According to r²SCAN+SOC, V2Ni9Cu [P4/mmm] has an orbital moment μL of V for spins parallel to the c axis of -0.003 μ_B, an orbital moment μL of Cu for spins parallel to the c axis of 0.004 μ_B, an orbital contribution to the V magnetic moment with spins oriented along the a axis of -0.001 μ_B and an orbital contribution to the Cu magnetic moment with spins oriented along the a axis of 0.001 μ_B. According to DFT (r2SCAN), CaSe2 [I4/mcm] has an average atomic basin volume of calcium from Bader analysis of 13.8 Å³ and an average atomic basin volume of selenium from Bader analysis of 29.9 Å³. According to DFT (r2SCAN), Y3Ir7Ga2 [R-3m] has a CIELAB lightness L* of 83, an a* coordinate in CIELAB color space of -1, a b* coordinate in CIELAB colour space of 2 and a CIELAB chroma of 2. At the r²SCAN+rVV10 level, C7H5FeNO5 [P21/c] shows an E_hull of 179 meV atom⁻¹, a cohesive energy per atom of 5.33 eV/atom and a mass density of 2.19 g/cm³.